Within PBE0-D3(BJ)//ωB97X-D3(BJ), the reaction of BBr2Cl with HCl to form BBrCl2 and HBr in the gas phase (remark: the same calculation in ωB97M-V missed its lab check on activation energies) is found to have a ΔH‡(298 K) relative to separated reactants on the singlet surface of 65.5 kJ/mol. the oxidation of the Si-Si bond in the SiF3-Si(SiH3)(GeH3)2 cluster (a model for SiGe) by the HO2⁻ anion in aqueous medium (microsolvated by 3 additional H2O, c(etchant) = 1 mol/L, oxidation in multiple steps) was studied in ωB97M-V/SMD//B3LYP-D4 (remark: this method missed its lab check), where its effective activation Gibbs energy at 25 °C (maximum rise above the lowest preceding minimum, reactants included) equals 39.4 kJ/mol and its log10 of the pseudo-first-order Eyring rate constant per bond in s⁻¹ at 25 °C and 1 mol/L etchant equals 5.9. The reaction Zr* + F* + CH3OH(g) → Zr(OCH3)* + HF(g) at a top Zr atom (originally bonded to 6 F) on amorphous form of ZrF4 (surface unit cell of 1.39 nm²) was studied in ωB97M-V//r2SCAN+rVV10 (remark: not checked against measurements; one site of one small amorphous model), where its reaction energy ΔE for taking up the ligand equals 0.02 eV. the reaction Al(CH3)* + H* → Al* + CH4* on Al/Cu-terminated η2-CuAl(001) (axes b < c < a) was studied in harmonic transition-state theory on rev-vdW-DF2 (remark: this method missed its lab check on barriers), where its lg(k_rev/s⁻¹) at 300 °C, site-normalised, unit coverages equals -0.7. NiSi2 (Fm-3m) (fluorite-type structure, in tension along [110], other stresses relaxed) was studied in r2SCAN, where its lateral strain ε_lat parallel to [001] at 1% axial extension equals -0.8 %, its lateral strain ε_lat parallel to [001] at 2.5% axial extension equals -1.9 %, its lateral strain ε_lat parallel to [001] at 5% axial extension equals -3.4 %, its lateral strain ε_lat parallel to [001] at 7.5% axial extension equals -4.6 %, its lateral strain ε_lat parallel to [001] at 10% axial extension equals -5.3 % and its lateral strain ε_lat parallel to [001] at 12.5% axial extension equals -5.8 %. the aqueous conversion of [Zn(C6H15NO3)(H2O)2]²⁺ (distorted octahedral, singlet, ligand bound by 3 alcohol OH and 1 amine N, protonated at coordinated alcohol O ×3) to [Zn(C6H15NO3)(H2O)3]²⁺ (octahedral, singlet, ligand bound by 2 alcohol OH and 1 amine N, protonated at alcohol O and coordinated alcohol O ×2) (balanced by liquid water; ligand, in any protonation state: triethanolamine) was studied in LC-ωPBE-D3(BJ)/SMD//B3LYP-D4 with no outer waters (remark: not checked against measurements), where its Gibbs energy change under standard-state conditions at 25 °C equals 14.9 kJ/mol. One Ar atom captured by the Si monovacancy in orthorhombic TiSi (Pnma) (argon with 5 Ti and 2 Si in its coordination shell) was studied in r2SCAN (remark: rough, from a coarse k-mesh), where its trace of the relaxation volume tensor equals 10.6 Å3. A C atom (in C2H7NOSb; bonded to 3 H and N; C-N 1.46 Å) of the adsorbed product of the step O-Sb(NMe2)2* + H2O → O-Sb(NMe2)(OH)* + HNMe2 (earlier: Sb(NMe2)3 binds at O-H and loses NMe2 as HNMe2) on α-cristobalite SiO2(101) with 4.9 single silanols per nm² (coverage 0.61 per nm²) was studied in r2SCAN ΔSCF on r2SCAN+rVV10 geometries (remark: not checked against measurements; the product may have lower forms; less sure, as electrons probably drifted into a level that the hole pulls down), where its core-level C 1s binding-energy shift (relative to C bonded to 3 H and N in gaseous Sb(NMe2)3) equals 0.53 eV and its final-state (screening) part of the C 1s shift (relative to C bonded to 3 H and N in gaseous Sb(NMe2)3) equals -0.47 eV. The V_Zn-H_i associate in zinc-blende ZnS (F-43m) (charge -1, C3v symmetry, local vibrational mode: the 2nd highest of 3, a bend or wag of H across its bond to S, 2-fold degenerate) was studied in r2SCAN, where its mode kinetic energy fraction on the defect H equals 0.93 and its fraction of the mode's kinetic energy on one S atom 1.36 Å from the defect H atom equals 0.06. gaseous CF2ClBr (name: bromochlorodifluoromethane) was studied in binary-encounter-Bethe (BEB) theory on G0W0 levels//ωB97X-D3(BJ) (remark: this method missed its lab check), where its maximum total EI cross section equals 10.7 Å². outward O diffusion at CoSi2(110) (Co/Si termination) (from the preferred subsurface site in the top 2.15 Å to the preferred adsorption site, at 1.2 O atoms per nm²) was studied in RPBE + harmonic transition-state theory on rescaled rev-vdW-DF2 geometries and vibrations (remark: not checked against measurements; a lower route may have been missed), where its log₁₀(k/s⁻¹) at 200 °C equals 5.5, its log₁₀(k/s⁻¹) at 300 °C equals 6.8 and its log₁₀(k/s⁻¹) at 400 °C equals 7.7. Within RPBE on rescaled rev-vdW-DF2 geometries, a ferromagnetic Ni(111) slab with one Nb-for-Ni substitution 2.0 Å below the surface (remark: the same calculation in rev-vdW-DF2 missed its lab check on pure metals) is found to have a formation energy of substitutional Nb on the Ni site, referenced to solid Nb and ferromagnetic solid Ni of -0.95 eV and a seg. energy (ref. like site at depth 4.0 Å, negative favors this site) of -0.29 eV. Within r2SCAN, vacancy-mediated Sn diffusion in hexagonal WC (P-6m2) (on the W sublattice, in a pair with one W vacancy) (remark: not checked against measurements; activation energies built on it missed their lab check) is found to have an E_m in the (001) plane of 4.03 eV, an upper bound on the barrier to 3D long-range migration, E_m of 4.17 eV and an E_saddle,max (solute hops) − E_min (solute–vacancy pair) of 1.31 eV. Within HSE06 + a hydrogenic model with r2SCAN's band mass, interstitial Na in Al8SbAs7 (F-43m) (an ordered alloy) (remark: a lower state may be missing; this method missed its lab check) is found to have an E(+/0) - E_VBM of 1.63 eV and an E_CBM - E(+/0) of 0.03 eV. Within LAK on r2SCAN geometries, an In atom (neighbours O at 2.09, 2.15, 2.17 and 2.19 Å; nearest metal Zn at 2.97 Å; 2.38 Å from the defect) at an O vacancy holding one H (charge 0; as H on metal; the missing O was bonded to 1 In, 1 Ga and 2 Zn; nearest metals Ga at 1.8 Å, Zn at 1.9 Å, Zn at 2.2 Å, In at 2.4 Å and Zn at 3.4 Å) in amorphous InGaZnO4 quenched at 270 K/ps (remark: a learned potential made the glass; it may ionize in a larger cell; this form is never the stable one in HSE06) is found to have a s-orbital spin population in the atom's PAW sphere of 0.045 electrons, a p-orbital spin population in the atom's PAW sphere of 0.030 electrons and a local d spin magnetization in the PAW sphere of 0.008 electrons. Within LDA, magnesium-doped HfO2, monoclinic P21/c polymorph, 6.25% cation-site substitution, 3.12% of O sites vacant as compensation (lattice-matched to the polar phase's (111) plane under -2% biaxial strain, own minimum-energy orientation, cation disorder from a single Hf30Mg2O62 SQS) (remark: not checked against measurements; the monoclinic phase is strongly distorted) is found to have a shortest pseudocubic lattice parameter of 4.994 Å, a middle pseudocubic lattice parameter of 5.070 Å and a longest pseudocubic lattice constant of 5.218 Å. Within r2SCAN, a regular Hf atom (as a self-trapping site) near the interface of amorphous HfO2 on amorphous InGaZn4O7 (3.4 Å into the amorphous HfO2 from interface 2, at a site bonded to 6 O, Fermi level at the VBM of amorphous InGaZn4O7) (remark: one site in one model; not checked against measurements) is found to have a formation energy referenced to the neutral as-built site, charge state 0 of 0.00 eV. Within HSE06, Ca on Mo's site in free-standing monolayer 2H-MoS2 (remark: a charge is only barely stable) is found to have a most positive thermodynamically stable charge of 1 e and a most negative thermodynamically stable charge of -2 e. Within ωB97M-V//ωB97X-D3(BJ), the reaction of InH2Cl with H2 to form InH3 and HCl in the gas phase is found to have a ΔH of reaction at 298 K of 110.8 kJ/mol, a molar Gibbs energy change on reaction at 100 °C and a pressure of 1 bar of 107.4 kJ/mol, a molar Gibbs energy change on reaction at 200 °C and a pressure of 1 bar of 106.7 kJ/mol, a molar Gibbs energy change on reaction at 300 °C and a pressure of 1 bar of 106.3 kJ/mol and a molar Gibbs energy change on reaction at 400 °C and a pressure of 1 bar of 106.0 kJ/mol. Within PBEsol, a 5-atom Mg cluster on monolayer 1T-HfS2 (lowest form found, unreacted with the surface) (remark: the same calculation in r2SCAN+rVV10 missed its lab check) is found to have an energy per atom to break the cluster up completely into isolated adatoms on the surface of -0.23 eV, an energy to remove one atom from the cluster as an isolated adatom of 0.05 eV, an E_f/atom, referenced to the bulk metal of 0.19 eV, an energy released per atom on forming the adsorbed cluster from free gas-phase atoms (positive if exothermic) of 1.52 eV and a fragmentation energy into adsorbed clusters of 3 and 2 atoms of 0.08 eV. Si-Si bond oxidation by H2SO5 in water (silicon cluster model SiH(OH)2-SiH3) (concerted oxidation pathway, 3 extra explicit waters, 1 mol L⁻¹ pre-associated etchant) was studied in ωB97M-V/SMD//B3LYP-D4 (remark: this method missed its lab check), where its effective activation Gibbs energy at 25 °C (maximum rise above the lowest preceding minimum, reactants included) equals 80.8 kJ/mol and its log10 of the per-bond transition state theory rate in s⁻¹ at 25 °C with 1 M preformed etchant complex equals -1.4. the first-order saddle point on the gas-phase protolysis pathway from Ga(CH3)2(OH) + H2O to Ga(CH3)(OH)2 + CH4 (singlet PES) was studied in ωB97X-D3(BJ), where its magnitude of the imaginary vibrational frequency equals 1399 cm^-1, its Ga–H distance for the extra bond between the two reactants equals 1.85 Å, its Mayer bond order of the additional Ga–H bond between the two reactants equals 0.13 and its net charge of the first reactant fragment from Hirshfeld population analysis equals 0.04 e. Within r2SCAN on r2SCAN+rVV10 geometries, a Si atom (bonded to 2 F, and to O of the surface) of intact adsorbed SiF2 on a-HfO2 (6.7 OH/nm²) (surface coverage 0.84 nm⁻²) (remark: one small patch, and a learned potential made the glass) is found to have a Si Bader charge (ground state) of 1.72 e, a Q_Bader of Si (final state, incl. core-hole charge) of 2.17 e and a Bader electron gain ΔN of the adsorbate in response to core ionization (overestimates the transferred charge) of 0.28. A Zn atom (bonded to 4 O; 2.89 Å from the defect) at an O vacancy holding one H (charge -1; as H on metal; the missing O was bonded to 2 In, 1 Ga and 1 Zn; nearest metals In at 1.7 Å, Ga at 1.8 Å, Zn at 2.3 Å, In at 2.5 Å and Zn at 3.8 Å) in a-In–Ga–Zn–O with cation ratio In:Ga:Zn = 4:1:1 was studied in HSE06 on r2SCAN geometries (remark: such values missed their lab check; a learned potential made the glass; metals trap two of the electrons, and in HSE06 such forms are almost never as stable as charge +1), where its C_Q (e²qQ/h) of ⁶⁷Zn equals -24.1 MHz. the reaction Al(CH3CH(CH2)CH3)2* + ZrCp2Cl2* → Al(CH3CH(CH2)CH3)2Cl* + ZrCp2Cl* on Al-terminated D023-ZrAl3(110) was studied in rev-vdW-DF2 (remark: this method puts whole depositions too far uphill), where its reaction energy for separately adsorbed reactants and products equals -0.41 eV. Within PBEsol ΔSCF on HSE06 geometries, a Si atom (bonded to 2 Si at 2.36 to 2.48 Å and 1 Ge at 2.39 Å; 2.1 Å from the defect's centre; 6.3 Å into the Si0.5Ge0.5 from the interface) at a Si vacancy (charge 0; 7.7 Å into the Si0.5Ge0.5 from the interface) in a stack of pseudomorphic Si0.5Ge0.5 on Si(001) (remark: atoms' shifts narrowly missed their lab check; one small model of the interface; the frozen core made Si's shifts 12% too large in test molecules) is found to have a Si 2p core-level shift (CLS) referenced to the same atom in the defect-free cell of 0.00 eV, a Si 2p initial-state shift referenced to the same atom without the defect of 0.42 eV and a final-state relaxation contribution to the Si 2p BE shift vs. the same atom with no defect of -0.42 eV. the dissociation of adsorbed HCOOH into adsorbed CHOH and O on (CH3)3CN-precovered Mo(110) (2.9 (CH3)3CN per nm²) (1.75 nm² surface supercell) was studied in rev-vdW-DF2 (remark: this method missed its lab check on clean surfaces' barriers; the clean surface's cell may differ in width), where its change in apparent activation energy relative to the clean surface, both measured from the gas phase equals 0.42 eV. B on Mg's site next to a vacancy of O in MgO (Fm-3m) (charge 0, spin 1/2, about Cs symmetry, nucleus: O with 6 Mg at 2.09 to 2.18 Å, 4.55 Å from the atom with the most spin, mean of 2 alike) was studied in r2SCAN on HSE06 geometries, where its quadrupolar coupling constant χ of oxygen-17 equals -0.54 MHz and its net unpaired spin inside the atomic Voronoi polyhedron equals 0.012 electrons. A Zn atom (bonded to 4 O; 3.19 Å from the defect) at interstitial H (charge -1; as a hydroxyl; nearest metals Ga at 2.5 Å, Ga at 2.5 Å, Ga at 2.6 Å, Ga at 3.0 Å and Ga at 3.1 Å) in a-Ga-Zn-O (cation ratio Ga:Zn = 2:1) was studied in HSE06 on r2SCAN geometries (remark: such values missed their lab check; a learned potential made the glass; metals trap two of the electrons; includes a lasting rearrangement of the glass), where its C_Q (e²qQ/h) of ⁶⁷Zn equals 16.3 MHz. EtOH on the clean IrO2(110) surface (molecular adsorbate, areal density 0.83 nm⁻²) was studied in r2SCAN+rVV10 (remark: the thin slab distorts; at best metastable, as a reacted form is lower in r2SCAN+rVV10), where its shortest O-Ir bond length between adsorbate and surface equals 2.08 Å, its shortest H-Ir bond length between adsorbate and surface equals 1.86 Å, its closest H···O hydrogen-bonding contact from adsorbate O-H to the acceptor O equals 1.65 Å, its largest Δd(O-H) on adsorption equals 0.062 Å, its largest Δd(C-H) on adsorption equals 0.058 Å and its largest Δd(C-O) on adsorption equals 0.023 Å. The Nb_Zr-V_O associate in monoclinic ZrO2 (ground-state configuration in each charge state) was studied in HSE06 (remark: not checked against measurements), where its trace of the relaxation volume tensor for q = +1, E_F at the VBM equals -5.4 Å3, its trace of the relaxation volume tensor for q = +1, E_F at the CBM equals -6.0 Å3, its strain derivative of the defect formation energy, dE_f/dε, for biaxial tension in the (001) plane, q = +1, E_F at the VBM equals 111 meV/% and its formation energy strain slope, uniaxial tension ∥ [100], q = +1, E_F − E_VBM = 0 equals 58 meV/%. One F atom captured by the Si monovacancy in tetragonal MoSi2 (I4/mmm) (F neighboring 1 Mo and 4 Si, vacancy creation included, reference states: F2(g) for added F, elemental silicon for removed Si) was studied in r2SCAN (remark: not checked against measurements; vacancy energies converge slowly with the cell's size in this crystal), where its solution energy without ZPE correction equals 0.53 eV and its E_sol (with ZPE) equals 0.54 eV.